{"compound": "Ge4Se3I2", "space_group": "P-3m1, trigonal", "method": "r2SCAN+D4", "D_calc [g/cm^3]": 5.43, "energy relative to the most stable decomposition products [meV/atom]": 71}
{"compound": "MoO3·H2O", "space_group": "Cmc21, orthorhombic", "method": "r2SCAN+rVV10", "D_calc [g/cm^3]": 3.58, "energy relative to the most stable decomposition products [meV/atom]": 24, "cohesion energy [eV per atom]": 4.79, "observed": "H2MoO4 (phase not stated): density = 3.11 g/cm³"}
{"compound": "Ba2PaSbO6", "space_group": "R3", "method": "r²SCAN", "D_calc [g/cm^3]": 7.03, "energy relative to the most stable decomposition products [meV/atom]": 132, "cohesion energy [eV per atom]": 5.93}
{"compound": "CsAgO", "space_group": "I4/mmm, tetragonal", "method": "r²SCAN", "D_calc [g/cm^3]": 5.23, "energy relative to the most stable decomposition products [meV/atom]": -71, "cohesion energy [eV per atom]": 3.00, "observed": "CsAgO (KAgO type, I-4): density = 5.1 g/cm³ (directly measured density)"}
{"compound": "Os2Rh", "space_group": "P63/mmc", "method": "r²SCAN", "D_calc [g/cm^3]": 19.20, "energy relative to the most stable decomposition products [meV/atom]": 19, "cohesion energy [eV per atom]": 7.21, "D(EF) [per eV per atom]": 0.84}
{"compound": "ReGaSi", "space_group": "P4/nmm, tetragonal", "method": "r²SCAN", "D_calc [g/cm^3]": 10.79, "cohesion energy [eV per atom]": 5.24, "D(EF) [per eV per atom]": 0.048}
{"compound": "Y2Ru2I", "space_group": "R-3m, rhombohedral", "method": "r²SCAN", "D_calc [g/cm^3]": 6.40, "energy relative to the most stable decomposition products [meV/atom]": 52, "cohesion energy [eV per atom]": 5.07, "D(EF) [per eV per atom]": 0.34}
{"compound": "AlSn2Cl7", "space_group": "P31m, trigonal", "method": "rev-vdW-DF2", "D_calc [g/cm^3]": 2.86}
{"compound": "SnSb2Br2", "space_group": "R-3m", "method": "rev-vdW-DF2", "D_calc [g/cm^3]": 5.04, "energy relative to the most stable decomposition products [meV/atom]": 66}
{"compound": "Ti3AuB4", "space_group": "P-6m2, hexagonal", "method": "r²SCAN", "D_calc [g/cm^3]": 7.42, "energy relative to the most stable decomposition products [meV/atom]": 61, "cohesion energy [eV per atom]": 6.17, "D(EF) [per eV per atom]": 0.47}
{"compound": "YGa3", "space_group": "Pm-3m, cubic", "method": "r2SCAN+rVV10", "D_calc [g/cm^3]": 6.55, "energy relative to the most stable decomposition products [meV/atom]": 48, "cohesion energy [eV per atom]": 3.92, "D(EF) [per eV per atom]": 0.43}
{"compound": "CaMgNiH4", "space_group": "P213, cubic", "method": "r2SCAN+rVV10", "D_calc [g/cm^3]": 2.85, "energy relative to the most stable decomposition products [meV/atom]": -22, "cohesion energy [eV per atom]": 3.09}